Computed values

When Mg3Al4 [R-3m] is calculated with r²SCAN, the Im ε_inter at ħω = 3 eV is 7.0 and the Im ε_inter at ħω = 5 eV is 1.3.
We ran r²SCAN on Sr₃LaPd₄ [P4/mmm, tetragonal] and found that its volume-specific absorption cross-section σ_abs/V of a small sphere in H₂O (400–700 nm) is 27 μm²/μm³ and its volume-specific absorption cross-section σ_abs/V of a small sphere in H₂O (700–1350 nm) is 5.6 μm²/μm³.
We ran r²SCAN on Hf3Pd12Al [P4/mmm] and found that its 11 component of the elastic stiffness tensor in Voigt notation is 279 GPa, its 12 component of the elastic stiffness tensor in Voigt notation is 147 GPa, its 13 component of the elastic stiffness tensor in Voigt notation is 149 GPa, its 33 component of the elastic stiffness tensor in Voigt notation is 273 GPa, its 44 component of the elastic stiffness tensor in Voigt notation is 110 GPa and its 66 component of the elastic stiffness tensor in Voigt notation is 108 GPa.
We ran r²SCAN on Tb₆Mn₂₃ [Fm3̄m, cubic] and found that its 11 component of the elastic stiffness tensor in Voigt notation is 143 GPa, its 12 component of the elastic stiffness tensor in Voigt notation is 29.6 GPa and its 44 component of the elastic stiffness tensor in Voigt notation is 59.3 GPa.